Calculated properties

ScTiIr$_2$ (Cmmm) | rev-vdW-DF2 | density of states within about 0.2 eV of the Fermi energy 0.613 states/eV per atom | average v$_F$ 4.529 10⁵ m/s
MgLa$_2$SnO$_6$ (R-3), +2.4% [0001] uniaxial strain | HSE06 hybrid DFT | computed lowest direct band-gap energy E$_{dir}$ 6.155 eV | energy difference ΔE with respect to the unstrained lattice 4.706 meV/atom | applied uniaxial stress (σ > 0 for tension) 4.826 GPa